DFT results

crystal & symmetry & case & method & remark & result \\
\hline
Ba3LaIrO6 & R-3c & at 600 K & DFT (r2SCAN) & - & lattice thermal conductivity 2.2 W/m-K; isotopically pure lattice thermal conductivity 2.2 W/m-K; lattice thermal conductivity at a crystallite size of 100 nm 1.9 W/m-K; lattice thermal diffusivity (D_lat) 0.93 mm²/s; isochoric heat capacity per unit volume 2.37 MJ/(m³ K); heat-capacity-weighted anharmonic linewidth (% of frequency) 4.7 \\
Ti2Pd3 & Cmcm & - & DFT (r2SCAN) & - & rms vibrational amplitude of Ti in the a direction at 298 K 0.078 Å; root mean square displacement (RMSD) of Ti along the crystallographic b axis at 298 K 0.080 Å; Ti c-axis RMS displacement at 298 K 0.080 Å; rms vibrational amplitude of Pd in the a direction at 298 K 0.075 Å; root mean square displacement (RMSD) of Pd along the crystallographic b axis at 298 K 0.095 Å; Pd c-axis RMS displacement at 298 K 0.099 Å \\
ordered K0.25Li0.75BO2 & R-3 & at 600 K & DFT (r2SCAN) & - & frequency at 50% cumulative lattice thermal conductivity 58 cm⁻¹; frequency at 90% cumulative lattice thermal conductivity 152 cm⁻¹ \\
isoferroplatinum (FePt3) & - & at 300 K & DFT (r2SCAN) & - & median mean free path (MFP) of heat-conducting phonons 14 nm; median phonon group velocity (heat-carrying modes) 1.9 km/s; median phonon lifetime (heat-carrying modes) 6.2 ps \\
NiCr2S4 & C2/m & - & DFT (r2SCAN) & - & relative change in cell parameter a (%) for a relative volume change of 1% 0.44; Δb/b (%) per 1% ΔV/V 0.29; relative change in cell parameter c (%) for a relative volume change of 1% 0.34 \\
γ-ZrNiH3 & - & - & r2SCAN + spin-orbit coupling & The undoped crystal's own electrons and holes change the coefficient by 10 μV/K or more up to 10²¹ per cm³ at 300 K, up to 10²¹ at 600 K and up to 10²¹ at 900 K, and the second set's often at heavier doping and lower temperature too. Those values hang on the overlap, and on giving electrons and holes the same relaxation time. r2SCAN can close a real gap & intrinsic carrier density at 300 K 7.3e+21 per cm³; intrinsic carrier density at 600 K 7.4e+21 per cm³; intrinsic carrier density at 900 K 7.5e+21 per cm³ \\
rhombohedral Cr2S3 & - & at 600 K & DFT (r2SCAN) & - & lattice thermal conductivity along the a axis 7.7 W/m-K; lattice thermal conductivity along the b axis 7.7 W/m-K; lattice thermal conductivity along the c axis 5.8 W/m-K \\
Mg14CrVO16 & Pmmm & - & r2SCAN+U & has imaginary modes & phonon ω_min (imaginary modes negative) -482 cm⁻¹; max. phonon frequency 705 cm⁻¹; highest longitudinal-optic mode frequency at the Brillouin zone centre 703 cm⁻¹ \\